DFT results

Calculations on an As vacancy near the HfO2/Ga-terminated GaAs(001) interface (7.6 Å into the GaAs from interface 1, the upper cation-terminated (001) face of GaAs against HfO2, at a site bonded to 4 Ga) with TASK (remark: one site in one model; one charge is only metastable; the same calculation in HSE06 missed its lab check) yield a transition level above valence band of GaAs (+3/+2) of -0.20 eV, a transition level above valence band of GaAs (+3/+1) of -0.47 eV and a transition level above valence band of GaAs (+2/+1) of -0.74 eV. With HISS, we obtain for an As dangling bond (backed by two Ga) with O in place of the As near the interface of Al2O3 on As-terminated GaAs(001) (0.7 Å into the GaAs from interface 1, the upper As-terminated (001) face of GaAs against Al2O3) (remark: one site in one model; a metastable level in HSE06; the carrier is trapped on other atoms nearby; the same calculation in HSE06 missed its lab check) a transition level above valence band of GaAs (+1/0) of 0.10 eV. With DFT (r2SCAN), we obtain for an As vacancy near the pseudomorphic Al0.25Ga0.75As/GaAs(001) interface (9.2 Å into the GaAs from interface 1, at a site bonded to 4 Ga) (remark: one site in one model; the defect moves or rebonds away from this site; not converged with the cell's size; the same calculation in HSE06 missed its lab check) a transition level above valence band of GaAs (-1/-3) of 0.62 eV. Calculations on an As vacancy near the pseudomorphic In0.5Ga0.5P/GaAs(001) interface (4.9 Å into the GaAs from interface 1, at a site bonded to 4 Ga) with TASK (remark: one site in one model; the same calculation in HSE06 missed its lab check) yield a transition level above valence band of GaAs (+1/-1) of 0.63 eV.